{"compound": "Ti4MoIn3", "space_group": "P4/mmm", "method": "r2SCAN meta-GGA", "energy of formation [eV per atom]": -0.24}
{"compound": "CsMnGaF6", "space_group": "Imma, No. 74", "method": "r²SCAN+U", "energy of formation [eV per atom]": -3.04}
{"compound": "CaRhSi", "space_group": "P21/c", "method": "r2SCAN meta-GGA", "energy of formation [eV per atom]": -0.85}
{"compound": "Na2CaGe", "space_group": "Pmmn, No. 59", "method": "r2SCAN meta-GGA", "energy of formation [eV per atom]": -0.31}
{"compound": "Lu5Re2C7", "space_group": "Cmmm, No. 65", "method": "r2SCAN meta-GGA", "energy of formation [eV per atom]": -0.55}
{"compound": "La3Mg3Au2In", "space_group": "P-62m, No. 189", "method": "r2SCAN meta-GGA", "energy of formation [eV per atom]": -0.61}
{"compound": "Y5MgRh4", "space_group": "P4/mmm, No. 123", "method": "r2SCAN meta-GGA", "energy of formation [eV per atom]": -0.72}
{"compound": "DyNi4Cd", "space_group": "F-43m, No. 216", "method": "r2SCAN meta-GGA", "energy of formation [eV per atom]": -0.34}
{"compound": "Sr2Au4GaSi3", "space_group": "P-4m2, No. 115", "method": "r2SCAN meta-GGA", "energy of formation [eV per atom]": -0.54}
{"compound": "Y4C2TeSe", "space_group": "P-6m2, No. 187", "method": "r2SCAN meta-GGA", "energy of formation [eV per atom]": -1.24}
{"compound": "C2H8CdCl3N", "space_group": "P21/c, No. 14", "method": "r²SCAN+rVV10", "energy of formation [eV per atom]": -0.60}
{"compound": "C9H12N4O", "space_group": "P-1, No. 2", "method": "r²SCAN+rVV10", "energy of formation [eV per atom]": -0.12}
{"compound": "NiPd3Ga2", "space_group": "Ibam, No. 72", "method": "r2SCAN meta-GGA", "energy of formation [eV per atom]": -0.48}
{"compound": "HfTiMoAl", "space_group": "P4mm, No. 99", "method": "r2SCAN meta-GGA", "energy of formation [eV per atom]": -0.33}
{"compound": "K2SrCdSb2", "space_group": "Pmc21, No. 26", "method": "r²SCAN+rVV10", "energy of formation [eV per atom]": -0.78}
{"compound": "HfAu4Zn", "space_group": "C2/m, No. 12", "method": "r2SCAN meta-GGA", "energy of formation [eV per atom]": -0.40}
{"compound": "α-tellurium monoiodide", "space_group": "P-1, No. 2", "method": "r²SCAN+rVV10", "energy of formation [eV per atom]": -0.08, "experimental value": "formation enthalpy = -7.95 kJ/mol, or -0.0412 eV/atom (α, 298.15 K, vapour pressure)"}
{"compound": "NaBiIn4S8", "space_group": "R3m, No. 160", "method": "r²SCAN+rVV10", "energy of formation [eV per atom]": -0.77}
{"compound": "Tl2CuF4", "space_group": "I4/mmm, No. 139", "method": "r²SCAN+U", "energy of formation [eV per atom]": -1.93}
{"compound": "AcIrZn", "space_group": "P63/mmc, No. 194", "method": "r2SCAN meta-GGA", "energy of formation [eV per atom]": -0.61}
{"compound": "FeTiF6", "space_group": "Immm, No. 71", "method": "r²SCAN+U", "energy of formation [eV per atom]": -3.23}
{"compound": "Hf2Mn3Si", "space_group": "P63/mmc, No. 194", "method": "r2SCAN meta-GGA", "energy of formation [eV per atom]": -0.41}
{"compound": "MgCoGaO4", "space_group": "P4122, No. 91", "method": "r²SCAN+U", "energy of formation [eV per atom]": -2.13}
{"compound": "Pd4Cu3Te", "space_group": "Fmmm, No. 69", "method": "r2SCAN meta-GGA", "energy of formation [eV per atom]": -0.15}
{"compound": "BaNi12B6", "space_group": "R-3m, No. 166", "method": "r2SCAN meta-GGA", "energy of formation [eV per atom]": -0.32}
{"compound": "Li3NdHo2Se6", "space_group": "C2/m, No. 12", "method": "r2SCAN meta-GGA", "energy of formation [eV per atom]": -1.95}
{"compound": "Ba8PdPt4", "space_group": "Cm, No. 8", "method": "r2SCAN meta-GGA", "energy of formation [eV per atom]": -0.69}
{"compound": "BaCmSi4N7", "space_group": "P63mc, No. 186", "method": "r2SCAN meta-GGA", "energy of formation [eV per atom]": -1.38}
{"compound": "C10H12N2O5S", "space_group": "P21, No. 4", "method": "r²SCAN+rVV10", "energy of formation [eV per atom]": -0.40}
{"compound": "C4H6MnO6", "space_group": "P212121, No. 19", "method": "r²SCAN+U+rVV10", "energy of formation [eV per atom]": -1.00}
{"compound": "Y3Pd8Cu", "space_group": "R3m", "method": "r2SCAN meta-GGA", "energy of formation [eV per atom]": -0.67}
{"compound": "Pd4CuAg3", "space_group": "I4/mmm, No. 139", "method": "r2SCAN meta-GGA", "energy of formation [eV per atom]": -0.05}